Simulation summary

1. GaAs$_{0.5625}$Sb$_{0.4375}$/GaAs$_{0.375}$Sb$_{0.625}$ grown on InP(001): HSE06+SOC barrier height for electrons going from the first layer to the second layer 0.109 eV, barrier height for holes going from the first layer to the second layer -0.151 eV, calculated band gap of the first layer 0.690 eV, calculated band gap of the second layer 0.648 eV
2. LaGa0.25Sc0.75O3/BaTiO3 on LaGa0.25Sc0.75O3(001): a dielectric-dependent hybrid+SOC (remark: this method failed a lab check: barrier for electrons) barrier height for electrons going from the first layer to the second layer -2.894 eV
3. Ba$_{0.5}$Ca$_{0.5}$TiO$_3$/YSc$_{0.5}$In$_{0.5}$O$_3$ grown on Ba$_{0.5}$Ca$_{0.5}$TiO$_3$(001): a dielectric-dependent hybrid+SOC (remark: this method failed a lab check: barrier for electrons) barrier height for electrons going from the first layer to the second layer 2.849 eV
4. PbHfO$_3$/LaInO$_3$ grown on LaInO$_3$(001): a dielectric-dependent hybrid+SOC (remark: this method failed a lab check: barrier for electrons) barrier height for electrons going from the first layer to the second layer 0.796 eV
5. In$_{0.6875}$Al$_{0.3125}$As/InAs$_{0.1875}$P$_{0.8125}$ grown on InP(001): HSE06+SOC barrier height for electrons going from the first layer to the second layer -0.057 eV, barrier height for holes going from the first layer to the second layer 0.220 eV, calculated band gap of the first layer 1.003 eV, calculated band gap of the second layer 1.166 eV
6. Al0.375Ga0.625N/GaN on GaN(0001): HSE06+SOC barrier height for electrons going from the first layer to the second layer -0.422 eV, calculated band gap of the first layer 3.881 eV, calculated band gap of the second layer 3.223 eV
7. Al$_{0.25}$Ga$_{0.75}$As$_{0.75}$P$_{0.0625}$Sb$_{0.1875}$/In$_{0.0625}$Al$_{0.9375}$As$_{0.6875}$P$_{0.3125}$ grown on GaAs(001): HSE06+SOC barrier height for electrons going from the first layer to the second layer -0.243 eV, barrier height for holes going from the first layer to the second layer 0.807 eV, calculated band gap of the first layer 1.395 eV, calculated band gap of the second layer 1.959 eV
8. YGaO$_3$/Na$_{0.5}$Ag$_{0.5}$SbO$_3$ grown on Na$_{0.5}$Ag$_{0.5}$SbO$_3$(001): a dielectric-dependent hybrid+SOC (remark: this method failed a lab check: barrier for electrons) barrier height for electrons going from the first layer to the second layer -3.697 eV
9. AlSb/In$_{0.875}$Al$_{0.125}$As grown on InAs(001): HSE06+SOC barrier height for electrons going from the first layer to the second layer -1.202 eV, barrier height for holes going from the first layer to the second layer 0.270 eV, calculated band gap of the first layer 1.419 eV, calculated band gap of the second layer 0.487 eV
10. β-Ga$_2$O$_3$/β-Al$_{0.25}$Ga$_{1.75}$O$_3$ grown on β-Ga$_2$O$_3$(010): a dielectric-dependent hybrid+SOC barrier height for electrons going from the first layer to the second layer 0.221 eV, calculated band gap of the first layer 5.041 eV, calculated band gap of the second layer 5.240 eV
11. Al0.0625Ga0.9375N/Al0.75Ga0.25N on AlN(0001): HSE06+SOC barrier height for electrons going from the first layer to the second layer 0.876 eV, calculated band gap of the first layer 3.453 eV, calculated band gap of the second layer 5.042 eV
12. Hg$_{0.0625}$Zn$_{0.375}$Mg$_{0.5625}$S/Zn$_{0.8125}$Cd$_{0.1875}$Se grown on GaAs(110): HSE06+SOC barrier height for electrons going from the first layer to the second layer -0.283 eV, barrier height for holes going from the first layer to the second layer -1.053 eV, calculated band gap of the first layer 3.409 eV, calculated band gap of the second layer 2.072 eV
13. In$_{0.625}$Al$_{0.375}$As$_{0.6875}$Sb$_{0.3125}$/GaSb grown on InAs(001): HSE06+SOC barrier height for electrons going from the first layer to the second layer 0.347 eV, barrier height for holes going from the first layer to the second layer -0.504 eV, calculated band gap of the first layer 0.767 eV, calculated band gap of the second layer 0.610 eV
14. In0.1875Ga0.8125As0.625P0.125Sb0.25/MgSe on InP(110): HSE06+SOC (remark: this method failed a lab check: barrier for electrons) barrier height for electrons going from the first layer to the second layer 0.786 eV
15. BaTiO$_3$/La$_{0.5}$Y$_{0.5}$Al$_{0.25}$In$_{0.75}$O$_3$ grown on La$_{0.5}$Y$_{0.5}$Al$_{0.25}$In$_{0.75}$O$_3$(001): a dielectric-dependent hybrid+SOC (remark: this method failed a lab check: barrier for electrons) barrier height for electrons going from the first layer to the second layer 1.930 eV
16. In$_{0.6875}$Al$_{0.3125}$As/GaAs$_{0.75}$Sb$_{0.25}$ grown on InP(001): HSE06+SOC barrier height for electrons going from the first layer to the second layer 0.000 eV, barrier height for holes going from the first layer to the second layer -0.403 eV, calculated band gap of the first layer 1.003 eV, calculated band gap of the second layer 0.600 eV
17. GaAs$_{0.625}$P$_{0.375}$/AlAs$_{0.25}$P$_{0.75}$ grown on GaAs(001): HSE06+SOC barrier height for electrons going from the first layer to the second layer -0.439 eV, barrier height for holes going from the first layer to the second layer 0.704 eV, calculated band gap of the first layer 1.605 eV, calculated band gap of the second layer 1.870 eV
18. β-AlGaO3/β-Al0.5Ga1.5O3 on β-Al0.5Ga1.5O3(−201): a dielectric-dependent hybrid+SOC barrier height for electrons going from the first layer to the second layer -0.506 eV, calculated band gap of the first layer 6.225 eV, calculated band gap of the second layer 5.554 eV
19. Al$_{0.25}$Ga$_{0.75}$As/GaAs$_{0.625}$P$_{0.375}$ grown on GaAs(001): HSE06+SOC barrier height for electrons going from the first layer to the second layer 0.022 eV, barrier height for holes going from the first layer to the second layer -0.040 eV, calculated band gap of the first layer 1.623 eV, calculated band gap of the second layer 1.605 eV
20. In$_{0.5}$Al$_{0.25}$Ga$_{0.25}$Sb/AlSb grown on GaSb(001): HSE06+SOC barrier height for electrons going from the first layer to the second layer 0.326 eV, barrier height for holes going from the first layer to the second layer 0.461 eV, calculated band gap of the first layer 0.669 eV, calculated band gap of the second layer 1.456 eV
21. InP/In$_{0.5}$Ga$_{0.5}$As grown on InP(110): HSE06+SOC barrier height for electrons going from the first layer to the second layer -0.295 eV, barrier height for holes going from the first layer to the second layer -0.446 eV, calculated band gap of the first layer 1.384 eV, calculated band gap of the second layer 0.644 eV
22. GaSb/Al$_{0.8125}$Ga$_{0.1875}$As$_{0.25}$Sb$_{0.75}$ grown on InAs(110): HSE06+SOC barrier height for electrons going from the first layer to the second layer 0.311 eV, barrier height for holes going from the first layer to the second layer 0.495 eV, calculated band gap of the first layer 0.619 eV, calculated band gap of the second layer 1.425 eV
23. Al0.9375Ga0.0625Sb/In0.5625Ga0.4375P0.5Sb0.5 on InAs(110): HSE06+SOC barrier height for electrons going from the first layer to the second layer -0.775 eV, barrier height for holes going from the first layer to the second layer 0.018 eV, calculated band gap of the first layer 1.345 eV, calculated band gap of the second layer 0.588 eV
24. GaAs/Al0.3125Ga0.6875As0.875P0.125 on GaAs(001): HSE06+SOC barrier height for electrons going from the first layer to the second layer 0.289 eV, barrier height for holes going from the first layer to the second layer 0.219 eV, calculated band gap of the first layer 1.304 eV, calculated band gap of the second layer 1.811 eV
25. InP/In$_{0.75}$Al$_{0.25}$As grown on InP(001): HSE06+SOC barrier height for electrons going from the first layer to the second layer -0.123 eV, barrier height for holes going from the first layer to the second layer -0.383 eV, calculated band gap of the first layer 1.384 eV, calculated band gap of the second layer 0.878 eV
26. AgNbO$_3$/K$_{0.5}$Ag$_{0.5}$TaO$_3$ grown on K$_{0.5}$Ag$_{0.5}$TaO$_3$(001): a dielectric-dependent hybrid+SOC (remark: this method failed a lab check: barrier for electrons) barrier height for electrons going from the first layer to the second layer 0.756 eV
27. Al$_{0.25}$Ga$_{0.75}$N/In$_{0.0625}$Al$_{0.875}$Ga$_{0.0625}$N grown on GaN(0001): HSE06+SOC barrier height for electrons going from the first layer to the second layer 0.616 eV, calculated band gap of the first layer 3.683 eV, calculated band gap of the second layer 4.608 eV
28. Si/Si$_{0.46875}$Ge$_{0.53125}$ grown on Si(001): HSE06+SOC barrier height for electrons going from the first layer to the second layer 0.186 eV, barrier height for holes going from the first layer to the second layer -0.550 eV, calculated band gap of the first layer 1.123 eV, calculated band gap of the second layer 0.758 eV
29. MgS0.5Se0.5/CdS on InP(001): HSE06+SOC barrier height for electrons going from the first layer to the second layer -1.330 eV, barrier height for holes going from the first layer to the second layer -0.367 eV, calculated band gap of the first layer 3.788 eV, calculated band gap of the second layer 2.092 eV
30. In$_{0.625}$Al$_{0.375}$As/In$_{0.875}$Ga$_{0.125}$As$_{0.625}$P$_{0.375}$ grown on AlAs$_{0.4375}$Sb$_{0.5625}$(001): HSE06+SOC barrier height for electrons going from the first layer to the second layer -0.332 eV, barrier height for holes going from the first layer to the second layer -0.057 eV, calculated band gap of the first layer 1.104 eV, calculated band gap of the second layer 0.715 eV
31. Si0.75Ge0.25/Si0.15625Ge0.84375 on Si0.75Ge0.25(001): HSE06+SOC barrier height for electrons going from the first layer to the second layer 0.270 eV, barrier height for holes going from the first layer to the second layer -0.617 eV, calculated band gap of the first layer 1.020 eV, calculated band gap of the second layer 0.673 eV
32. Al0.75Ga0.25As0.8125P0.1875/Al0.6875Ga0.3125As on GaAs(001): HSE06+SOC barrier height for electrons going from the first layer to the second layer 0.127 eV, barrier height for holes going from the first layer to the second layer -0.113 eV, calculated band gap of the first layer 1.941 eV, calculated band gap of the second layer 1.954 eV